DFT results

InGa4Te7 (space group No. 31), Si_Ga center (site 2 of 2), 1 in 8 by HSE06 (remark: doubtful: a missing or small moment may come from starting with too little spin, or none) -> calculated E_gap (HOMO-LUMO) 0.000 eV